Calculated properties

HSE06 on r²SCAN geometries gives an O atom (bonded to 2 In and 1 Zn; 3.04 Å from the defect) (the higher in coupling of 2 such) at an O vacancy holding one H (charge +1; as H on metal; the missing O was bonded to 3 In and 1 Zn; nearest metals In at 1.8 Å, In at 2.5 Å, In at 2.8 Å, In at 2.9 Å and Zn at 3.0 Å) in a-InGaZnO4 at a low density of 5.53 g/cm³ (remark: such values missed their lab check; a learned potential made the glass) a C_Q (e²qQ/h) of ¹⁷O of 6.09 MHz.